Simulation summary

With r2SCAN, we obtain for the neutral V_Se defect in Li2SnSe2Cl2 [R-3m] a total magnetic moment change ΔM upon vacancy formation of 0.00 μ_B.